formula & symmetry & functional & formation energy from the elements [eV/atom] \\
\hline
CaPdRuGe2 & I-4m2 & r²SCAN+rVV10 & -0.7 \\
MgRuIrGa & F-43m & LDA & -0.2 \\